Computed values

With DFT (r2SCAN), we obtain for a neutral Cu vacancy in CaPt3Cu2 (P6/mmm) (36-atom cell) a density of states within about 0.4 eV of the Fermi level of 0.558 states/eV per atom.
Calculations on a Pb atom occupying a Ta lattice site (Pb_Ta) (site 2 of 3) in ordered Ta1.5Nb1.5WC2 (P3m1, No. 156) (1 in 12) with SCAN+rVV10 yield a density of states within about 0.4 eV of the Fermi level of 0.356 states/eV per atom.
Calculations on a neutral Ir vacancy (7-fold site) in Y3Ir7Ni2 (C2/m) (36-atom cell) with hybrid DFT (HSE06) yield a density of states within about 0.4 eV of the Fermi level of 0.565 states/eV per atom.
With hybrid DFT (HSE06), we obtain for a (10-10) slab of CaSn2 (about 12 Å thick, with Ga for the outermost Sn) a calculated band gap of 0.00 eV.
Calculations on a neutral In monovacancy (V_In) (next to 4 P) in In4NP3 (Amm2, No. 38) (32-atom cell, from the pure elements) with DFT (PBEsol) yield a formation energy of 1.53 eV.
Calculations on a neutral Ga monovacancy (V_Ga) in Ca5GaGe2 (I4/mcm, No. 140) (32-atom cell) with rVV10 yield a density of states within about 0.4 eV of the Fermi level of 0.618 states/eV per atom.
Calculations on Rb4ZnCdPbSn (Cm, No. 8) with PBE0 yield a calculated band gap of 1.22 eV.
With DFT (PBEsol), we obtain for Ba2CaRuO6 (Fm-3m, No. 225) (remark: not the ground state) a lowest optical phonon at the zone centre (negative if imaginary) of -57.76 cm⁻¹.